| Compound | Functional | Calculated band gap [eV] |
|---|---|---|
| hexagonal La2O2S | HSE06@PBE | 4.4 |